Formula  Space group  Case  Theory  Remark  Result
hexagonal LaAuGe  P6_3mc, #186  r2SCAN structure  LAK + Boltzmann transport with a constant relaxation time  the same calculation in r2SCAN missed its lab check on Hall coefficients for a constant mean free path; the mean Hall coefficient's sign depends on the scattering that is assumed; so anisotropic that a polycrystal's value can lie far from the mean  low-field ordinary Hall constant at 295 K for a field applied along the a direction (positive if hole-like) 99.3 ×10⁻¹⁰ m³/C; ordinary weak-field Hall coefficient at 295 K with the field along the c axis (negative for electron-like carriers) 125 ×10⁻¹⁰ m³/C; ordinary Hall coefficient R_0 in the weak-field limit at 295 K, averaged over directions (negative for electron-like carriers) 108 ×10⁻¹⁰ m³/C
oxygen vacancy in amorphous In–Ga–O (In:Ga = 1:2)  -  180-atom sample no. 5  HSE06 (relaxed in HSE06) + transition-state theory with r2SCAN prefactors  a learned potential made the glass; not checked against measurements  activation energy of diffusion for the defect in the +2 charge state, 100–400 °C 1.10 eV; log D_0 (base 10, D_0 in cm²/s) from the Arrhenius relation D = D_0 exp(-E_a/kT), q = +2, 100 to 400 °C -2.0
gas-phase ion-pair formation e⁻ + SiF3(OSiMe3) → SiF2(OSiMe3)⁺ (rearranged) + F⁻ + e⁻  -  -  r2SCAN-D4//ωB97X-D3(BJ)  not checked against measurements  thermodynamic threshold (T = 0 K) 9.63 eV
oxygen vacancy in 5:1:3 amorphous In-Ga-Zn oxide (In:Ga:Zn cation ratio)  -  168-atom sample no. 1  HSE06 (relaxed in HSE06)  a learned potential made the glass; not checked against measurements; a lower path may be missing  percolation threshold energy for long-range hopping above the most stable site, charge state +2 1.23 eV
gas-phase protolysis Ni(CH2CHCH2)Cp + HI → NiCpI + CH3CHCH2  -  -  CCSD(T)//ωB97X-D3(BJ)  the same calculation in ωB97M-V missed its lab check on transition metals' reaction enthalpies; a large T1 diagnostic  molar reaction enthalpy Δ_rH at T = 298 K -41.5 kJ/mol
gas-phase dissociative ionization e⁻ + AlHEt2 → AlHEt + C2H5⁺ + 2 e⁻  -  -  r2SCAN-D4//ωB97X-D3(BJ)  not checked against measurements  thermodynamic threshold (T = 0 K) 11.23 eV
interstitial H in amorphous In-Zn-O with an In/Zn atomic ratio of 1/2  -  charge -1, as a hydroxyl whose O is bonded to Zn at 1.99 Å, Zn at 2.14 Å, In at 2.39 Å, with the next O 2.13 Å from H  DFT-r2SCAN  a learned potential made the glass; this method's wavenumbers just missed their lab check  harmonic O–H stretch wavenumber 3545 cm^-1; r(O–H) 0.975 Å; net atomic charge of H from Bader analysis 0.56 e
free pair of neutral hydrogen and niobium atoms  -  lowest electronic state found, relative to the separate atoms  scalar-relativistic Hartree-Fock  not checked against measurements  pair potential V(r) at r = 0.6 Å 65.26 eV; pair potential V(r) at r = 0.7 Å 38.80 eV; pair potential V(r) at r = 0.8 Å 23.68 eV; pair potential V(r) at r = 0.9 Å 14.62 eV; pair potential V(r) at r = 1 Å 8.908 eV; pair potential V(r) at r = 1.1 Å 5.150 eV
non-crystalline In–Ga–Zn oxide with [In]:[Ga]:[Zn] = 1:1:4  -  Zn atom (bonded to 4 O; 2.93 Å from the defect) at an O vacancy holding one H (charge +1; as H on metal; the missing O was bonded to 4 Zn; nearest metals Zn at 1.9 Å, Zn at 2.1 Å, Zn at 2.4 Å, Zn at 2.8 Å and Zn at 2.9 Å)  LAK on r2SCAN geometries  such values missed their lab check; a learned potential made the glass  ⁶⁷Zn NMR quadrupolar coupling parameter C_Q 27.4 MHz
monoclinic ZrO2  P21/c  Mo on Zr's site, net spin 0 μB at charge +2 and 1 μB at charge +1  DD-r2SCAN  -  (+2/+1) double donor level above the valence band 2.36 eV; (+2/+1) double donor level below the conduction band 3.65 eV
MoBr2* dissociation to MoBr* + Br* at the (321) surface of molybdenum  -  -  optB88-vdW//rev-vdW-DF2  this method puts whole depositions too far uphill  reaction energy with each species adsorbed separately -0.28 eV
rutile TiO2 supercell (8 formula units) with 1 Ge substituting for Ti  -  (001) film at -2% biaxial strain, space group C2/m  DFT-PBEsol  not checked against measurements  energy cost of straining the stress-free cell 27.8 meV per formula unit; average in-plane stress σ_avg (> 0 for tension) -7.5 GPa
a-SiO2 slab with 4.1 surface OH per nm²  -  reaction O-H* + SiMe3(OMe) → O-SiMe3* + MeOH (SiMe3(OMe) = methoxytrimethylsilane), 1.45 nm² cell  rev-vdW-DF2//r2SCAN+rVV10  r2SCAN+rVV10 missed its lab check on barriers; one patch of a glass that a learned potential made; the slab has a lower form  E_a from the adsorbed state 1.41 eV; apparent barrier (transition state vs. separated reactants) 0.43 eV
non-crystalline In–Ga–Zn oxide with [In]:[Ga]:[Zn] = 3:1:2  -  Zn atom (bonded to 5 O; to 3 O without the defect; 2.31 Å from the defect) at interstitial H (charge +1; as a hydroxyl; nearest metals Zn at 2.3 Å, Zn at 2.3 Å, In at 2.6 Å, In at 2.9 Å and In at 3.0 Å)  LAK on r2SCAN geometries  such values missed their lab check; a learned potential made the glass  ⁶⁷Zn NMR quadrupolar coupling parameter C_Q 31.7 MHz
gas-phase dissociative electron attachment e⁻ + TiCpMe2 → TiCpMe⁻ + CH3  -  -  B2GP-PLYP-D3(BJ)//ωB97X-D3(BJ)  not checked against measurements; a ground state's spin is unsure  thermodynamic threshold (T = 0 K) 2.26 eV
an isolated pair of neutral Cl and Nb atoms  -  lowest electronic state found, relative to the separate atoms  scalar-relativistic MP2  not checked against measurements  pair potential V(r) at r = 0.35 Å 3490.0 eV; pair potential V(r) at r = 0.4 Å 2478.9 eV; pair potential V(r) at r = 0.45 Å 1761.1 eV; pair potential V(r) at r = 0.5 Å 1285.6 eV; pair potential V(r) at r = 0.6 Å 743.2 eV; pair potential V(r) at r = 0.7 Å 460.8 eV
tetragonal titanium monoaluminide  P4/mmm, #123  V_Al–C complex, C next to 4 Ti and 1 Al  RPBE on rescaled r2SCAN geometries  not checked against measurements; run without spin, though r2SCAN would give the crystal moments  ZPE-uncorrected E_bind(C_i–vacancy) with attraction taken as positive 0.20 eV; vacancy trap binding energy for the carbon interstitial (attraction positive, r2SCAN ZPVE included) 0.21 eV
T-phase (P42/nmc) HfO2 (001) film with 6 layers of metal ions and vacuum on both sides  -  indexed on a 3.6 × 3.6 × 5.2 Å cell, with 1 × (3 O replaced by 2 N) on each face per 25 Å² cell  r2SCAN+rVV10  not checked against measurements; the film left that phase as it relaxed, and what it became depends on the search  interlayer relaxation between cation layers 1 and 2 relative to the bulk (numbered from the surface, averaged over both faces) -4.9 %; interlayer relaxation between cation layers 2 and 3 relative to the bulk (numbered from the surface, averaged over both faces) 0.2 %; interlayer relaxation between cation layers 3 and 4 relative to the bulk (numbered from the surface, averaged over both faces) 1.4 %
hydroxylated (010) surface of β-Ga2O3 with terminal and bridging OH densities of 5.8 and 5.8 nm⁻², respectively  -  reaction O-H* + InEt3 → O-InEt2* + C2H6 (first ligand exchange), 1.37 nm² cell  RPBE//r2SCAN+rVV10  r2SCAN+rVV10 missed its lab check on barriers  activation barrier from the adsorbed state 0.62 eV; apparent activation energy (TS relative to the separated reactants) 1.07 eV; activation energy of the reverse reaction starting from the adsorbed products 1.78 eV; energetic span of the reaction path, desorption included (largest rise from any state to a later one) 1.07 eV
C-type scandium(III) oxide  -  complex of a fluorine substitutional on oxygen and a hydrogen interstitial, in its lowest form at each charge  DFT-r2SCAN  the pair may not be bound; not checked against measurements  defect relaxation volume in charge state +2 at E_F = E_VBM 4.5 Å3; defect relaxation volume in charge state +2 at E_F = E_CBM 7.1 Å3; biaxial strain coefficient of the defect formation energy ((001) plane, tensile positive), lowest value over all orientations, charge state +2, Fermi energy at the valence-band edge -76 meV/%; (dE_f/dε_∥)_max over orientations, (001) biaxial strain, tension positive, q = +2, E_F = E_VBM -28 meV/%; strain derivative of the defect formation energy for uniaxial stress along [110] (tensile strain positive), charge state +2, E_F at the VBM, minimum over defect orientations -43 meV/%; maximum strain derivative of the defect formation energy over orientations, uniaxial tension along [110], charge state +2, Fermi level at the VBM -3 meV/%
gas-phase reaction MoOCl4 → MoOCl3 + Cl  -  -  ωB97M(2)//PBE0-D3(BJ)  -  ΔH_diss(298 K) of the bond 202.8 kJ/mol
amorphous SiOCN containing 11 atomic percent hydrogen (modeled as Si40O40N18C10H14)  -  reaction Si-C + NH3 → Si-NH2 + H-C of one molecule with one Si-C bond, at one 1.84 Å bond picked as typical, with the attacked Si bonded to 1 O and 3 C, and the leaving C to 2 H and 2 Si at angles of 105°, 109° and 114° to the bond  rev-vdW-DF2 on r2SCAN+rVV10 geometries  not checked against measurements; the glass is a bond-switching model; other bonds change too  energy of the molecular precursor state relative to the gas-phase molecule plus the empty glass -0.60 eV
Cu at the (20-21)[1-210] symmetric tilt grain boundary in hcp Ru  -  one solute atom per 0.72 nm²  DFT-r2SCAN  this method missed its lab check  segregation energy at the preferred site with respect to the substitutional position in bulk Ru (negative = exothermic) -0.58 eV
NiCl2(10-14)  -  reaction Ni* + 2 Cl* + CH3SH(g) → Ni vacancy + NiCl(SCH3)(g) + HCl(g) at a top Ni atom (originally bonded to 5 Cl), 1.44 nm² cell  HSE06-D3(BJ)//r2SCAN+rVV10  r2SCAN+rVV10 missed its lab check on which materials etch  net reaction energy per atom removed 3.70 eV
elementary step CHCHC(CHC)CHCH* + O* → CHCHC(CHC)CHC* + OH* on Ni(111)  -  -  harmonic transition-state theory on rev-vdW-DF2  this method missed its lab check on barriers  log10 of the forward rate constant in s⁻¹ at 200 °C, per site at unit coverages -0.2; log10 of the forward rate constant in s⁻¹ at 300 °C, per site at unit coverages 2.1; log10 of the forward rate constant in s⁻¹ at 400 °C, per site at unit coverages 3.8; log10 of the site-normalized backward rate constant in s⁻¹ at unit coverages, 300 °C 3.5
gaseous RuF2Cl⁻  -  quintet, anion of: chlorodifluororuthenium  ωB97X-D3(BJ)  -  charge on the Ru atom from Hirshfeld population analysis (HPA) 0.36 e; Hirshfeld charge on each F atom -0.45 e; charge on the Cl atom from Hirshfeld population analysis (HPA) -0.47 e; Hirshfeld spin density on Ru 3.40; Hirshfeld spin population per F atom 0.20; Hirshfeld spin density on Cl 0.20
nitrogen incorporated in place of oxygen in an amorphous In-Zn-O network (In-to-Zn ratio of 1 to 1)  -  at an O site originally bonded to Zn at 1.96 Å, In at 2.02 Å, In at 2.14 Å  HISS  a learned potential made the glass; not checked against measurements, and a related check on crystals missed; a single hole may be bound too weakly; one site in one model  effective U parameter (correlation energy) 0.71 eV
Al0.83Sc0.17N (wurtzite), In content 4.17% of cation sites  -  stress-free, one quasi-random Al38Sc8In2N48 cell  DFT (LDA)  the same calculation in r2SCAN+rVV10 missed its lab check  thickness-extensional coupling factor squared, k_t² 12.7 %
bare W(110)  -  (dimethylamino)trimethylsilane adsorbed, 1.13 nm² cell  RPBE//r2SCAN+rVV10  not checked against measurements  molecular adsorption energy (negative if bound) 0.54 eV
interstitial carbon close to the interface of SiO2 with the (11-20) face of 4H-SiC  -  0.9 Å into the amorphous SiO2 from interface 1, bonded to 1 C + 2 Si at charge +2, bonded to 1 C + 2 Si at charge -2  TASK  one site in one model; includes a wider rearrangement of the stack; the defect moves or rebonds away from this site; not converged with the cell's size; the same calculation in HSE06 missed its lab check  (-1/-2) charge transition level above the VBM of 4H-SiC 2.62 eV
the gas-phase reaction GeF2Cl2 → GeFCl2 + F  -  -  PBE0-D3(BJ)  -  ΔH_diss(298 K) of the bond 487.0 kJ/mol; ΔrS(298 K, 1 bar) 151 J/(mol K)
wurtzite aluminium nitride  -  arsenic substitutional on nitrogen, charge +1, 1 unpaired electron, no free-carrier scattering, 1e20 defects/cm³, averaged over directions  PBEsol (partly with r2SCAN force constants) + T-matrix and Boltzmann transport  the same calculation in r2SCAN missed its lab check on dopants that give free carriers; the defect's scattering is probably a little low; leaves out scattering by the defect's spin or reorientation; from a small supercell, whose images affect the defect strongly; sensitive to a small gap between the defect's levels  phonon thermal conductivity k_ph at 300 K for a Casimir length of 20 nm 23.5 W/m-K; phonon thermal conductivity k_ph at 300 K for a Casimir length of 100 nm 41.2 W/m-K; phonon thermal conductivity k_ph at 300 K for a Casimir length of 1000 nm 56.8 W/m-K